| crystal | space group | case | measured | functional | remark | result |
|---|---|---|---|---|---|---|
| Bi2CaSe4 | No. 166 | - | - | a photodiode's simulation (drift-diffusion, with HSE06's gap and carriers and r2SCAN+rVV10's spectrum) | - | photodiode bandwidth 6.27 GHz; bandwidth-efficiency product 6.17 GHz; saturation current density 1417.5 A/cm²; quantum efficiency at 850 nm 98 % |
| AsSc5Se4 | No. 71 | - | - | r²SCAN | - | volume 20.4 Å³/atom |
| Au3Rh3Sc2 | No. 99 | - | - | r²SCAN | - | density 12.68 g/cm³; energy above competing phases 7 meV/atom; cohesive energy 5.03 eV/atom; states at Fermi level 0.74 per eV per atom |
| F5OV2 | No. 1 | - | - | r²SCAN | without scattering by spins | lattice thermal conductivity along a at 300 K by the Boltzmann equation in r2SCAN 5.42 W/(m K); lattice thermal conductivity along b at 300 K by the Boltzmann equation in r2SCAN 5.75 W/(m K); lattice thermal conductivity along c at 300 K by the Boltzmann equation in r2SCAN 7.10 W/(m K); mean lattice thermal conductivity with one isotope of each element at 300 K by the Boltzmann equation in r2SCAN 6.37 W/(m K); lattice thermal conductivity in its best direction at 300 K by the Boltzmann equation in r2SCAN 7.93 W/(m K) |
| Au3HgI3 | No. 12 | - | - | HSE06, with r2SCAN's spin-orbit correction | - | calculated band gap in the photodiode 0.87 eV |
| AgAl2CuSe2Te2 | No. 5 | - | - | r2SCAN+rVV10 | - | energy of formation -0.53 eV/atom |
| ilmenite cadmium metastannate | No. 148 | - | CdSnO3 (perovskite type, Pnma): density 7.615 g/cm³ (X-ray cell volume) | rev-vdW-DF2 | - | density 7.02 g/cm³; energy above competing phases 0 meV/atom |
| BaAu2SnS4 | I222 | - | - | r2SCAN+rVV10 | - | lattice thermal conductivity along a at 300 K by the Boltzmann equation in r2SCAN 1.69 W/(m K); lattice thermal conductivity along b at 300 K by the Boltzmann equation in r2SCAN 0.65 W/(m K); lattice thermal conductivity along c at 300 K by the Boltzmann equation in r2SCAN 1.29 W/(m K); free path beyond which half of the heat is carried at 300 K by the Boltzmann equation in r2SCAN 14.0 nm; mean lattice thermal conductivity with one isotope of each element at 300 K by the Boltzmann equation in r2SCAN 1.22 W/(m K); share of the heat-carrying phonons' scattering that is by four-phonon collisions at 300 K by the Boltzmann equation in r2SCAN 13.7 % |
| Cd2Te3Zn | No. 44 | - | - | HSE06, with r2SCAN's spin-orbit correction | - | calculated band gap in the photodiode 1.48 eV |
| A15 IrMo3(100) | - | - | - | GGA-PBEsol | - | surface energy 3.17 J/m2 |
| Ca4Te5Y | No. 139 | - | - | r2SCAN+rVV10, with independent particles | - | film's extinction coefficient k at 193 nm 1.94; film's refractive index n at 193 nm 1.92 |
| Ca5Cu2 | C2/c | (111) surface | - | r²SCAN | - | surface energy 0.62 J/m2 |
| orthorhombic MnNiSi | - | - | - | r²SCAN | - | energy of formation -0.53 eV/atom |
| ScSe3 | No. 11 | - | - | optB86b-vdW | - | energy of formation -0.99 eV/atom |
| LaS3Sc | No. 62 | - | - | r²SCAN | - | density 4.07 g/cm³; energy above competing phases -25 meV/atom; cohesive energy 5.76 eV/atom |
| orthorhombic zinc silicon nitride | - | - | - | r2SCAN with the gap of HSE06, with independent particles | - | highest principal refractive index at 1550 nm 2.12 |
| Nb4O15Ra5 | No. 164 | - | - | r²SCAN | - | density 7.97 g/cm³; energy above competing phases -25 meV/atom; cohesive energy 6.28 eV/atom |
| Ho2MgO6Ti | No. 14 | temperature: 300, mass of: Ho, mass: 24.3 | - | Boltzmann equation in r2SCAN, with Ho's mass set to 24.3 | - | share of the lattice thermal conductivity that is tunnelling between modes at 300 K by the Boltzmann equation in r2SCAN, with one element's mass changed 13.78 %; share of the heat-carrying phonons' scattering that is by four-phonon collisions at 300 K by the Boltzmann equation in r2SCAN, with one element's mass changed 9.0 %; free path beyond which half of the heat is carried at 300 K by the Boltzmann equation in r2SCAN, with one element's mass changed 29.2 nm; lattice thermal conductivity along a at 300 K by the Boltzmann equation in r2SCAN, with one element's mass changed 7.03 W/(m K); lattice thermal conductivity along b at 300 K by the Boltzmann equation in r2SCAN, with one element's mass changed 6.85 W/(m K); lattice thermal conductivity along c at 300 K by the Boltzmann equation in r2SCAN, with one element's mass changed 6.81 W/(m K) |
| Ho2Se2Te | No. 71 | - | - | HSE | 4f levels left out | calculated least direct gap 2.62 eV |
| BiLa3Te2 | No. 65 | - | - | r²SCAN | - | density 6.94 g/cm³; energy above competing phases -1 meV/atom; cohesive energy 4.78 eV/atom; states at Fermi level 0.53 per eV per atom |
| copper zinc silicon selenide | No. 31 | - | - | an optimally tuned hybrid (PBE-based, with a spin-orbit correction) | - | calculated excess of the least direct gap over the band gap, by the optimally tuned hybrid 0.00 eV |
| Al3Ca2Rh(10-10) | No. 194 | - | - | r²SCAN | - | work function 2.90 eV |
| Cd3S2Te | No. 9 | - | - | r²SCAN | - | net moment 0.00 μB/atom |
| Ge5Te6 | No. 166 | - | - | Boltzmann equation in r2SCAN+rVV10 | without scattering by electrons; metallic, and in good metals electrons carry most of the heat; the lattice part leaves out scattering by electrons, so may be too high | electronic thermal conductivity by Wiedemann Franz at 300 K (r2SCAN) 6.90 W/(m K); mean lattice thermal conductivity at 300 K by the Boltzmann equation in r2SCAN 1.80 W/(m K); mean lattice thermal conductivity in r2SCAN with dispersion forces at 300 K in grains of 20 nm 1.22 W/(m K) |
| Aurivillius-phase calcium bismuth tantalate(311) | No. 36 | - | - | r2SCAN+rVV10 | - | surface energy 1.24 J/m2 |
| lutetium aluminium garnet | No. 230 | - | density 6.67 g/cm³ (garnet) | r²SCAN | - | density 6.72 g/cm³; energy above competing phases -22 meV/atom; cohesive energy 6.81 eV/atom |
| O4Sn3Sr | No. 190 | - | - | HSE | - | calculated band gap 2.39 eV |
| Li3NiFe4O8 | P1 | - | - | r2SCAN+U | - | volume 9.1 Å³/atom |
| GaMo4Te4Se4 | F-43m | (100) surface | - | r²SCAN | - | surface energy 0.32 J/m2 |
| CuGa3P2Se2 | No. 42 | - | - | r2SCAN+rVV10 | - | density 4.91 g/cm³; cohesive energy 3.73 eV/atom |
| Cu2Zn3(PO4)4 | P1 | no spin | - | r2SCAN+U | - | density 4.09 g/cm³ |
| AlBiO6Te | No. 149 | - | - | r²SCAN | - | lattice thermal conductivity in its best direction at 300 K by the Boltzmann equation in r2SCAN 7.42 W/(m K) |